Calculated properties

Re1 S1 Te1 (P-6m2) | DFT-LDA | density of states N(E) averaged over approximately EF ± 0.2 eV: 0.855 states/eV per atom | largest local spin magnetic moment μ_spin: 0.000 μ_B
4H-Ag (P63/mmc), +6.75% shear strain between [1-100] and [0001] | GGA-PBE | density of states N(E) averaged over approximately EF ± 0.2 eV: 0.274 states/eV per atom | shear stress τ: 1.407 GPa
GaVGe2 (P63mc) | DFT-LDA | density of states N(E) averaged over approximately EF ± 0.2 eV: 0.670 states/eV per atom
Al2 Ba1 In2 (Imm2), (001) in-plane biaxial strain of +3.6% | PBEsol+SOC | density of states N(E) averaged over approximately EF ± 0.2 eV: 0.344 states/eV per atom
Au1 Ir1 Mo6 (Pm-3), +3% (110) biaxial strain, out-of-plane dimension fixed | GGA-PBE | density of states N(E) averaged over approximately EF ± 0.2 eV: 1.138 states/eV per atom | strain energy: 45.14 meV atom⁻¹ | mean in-plane stress (negative in compression): 14.02 GPa
Al1 Sn1 Zr4 (P-6m2) | rSCAN | density of states N(E) averaged over approximately EF ± 0.2 eV: 0.777 states/eV per atom
CuCo2BiO4 (C2/m), at 15 GPa | DFT-LDA (remark: doubtful) | density of states N(E) averaged over approximately EF ± 0.2 eV: 0.306 states/eV per atom
ordered Ta0.5Nb0.5Mo3 (P4/mmm) | RPBE | density of states N(E) averaged over approximately EF ± 0.2 eV: 0.752 states/eV per atom